| formula | case | theory | remark | base-10 logarithm of the forward reaction rate constant (s⁻¹) from the adsorbed complex at 300 °C | base-10 logarithm of the forward reaction rate constant (s⁻¹) from the adsorbed complex at 400 °C |
|---|---|---|---|---|---|
| α-cristobalite SiO2(101) with 4.9 single silanols per nm² | reaction O-SiHMe2* + H2O → O-SiMe2(OH)* + H2 (co-reactant's ligand exchange; following O-H* + SiH2Me2 → O-SiHMe2* + H2; the grafted Si is bonded to one O of the surface), 1.63 nm² cell | transition-state theory on rev-vdW-DF2//r2SCAN+rVV10 | r2SCAN+rVV10 missed its lab check on barriers | -1.6 | 0.0 |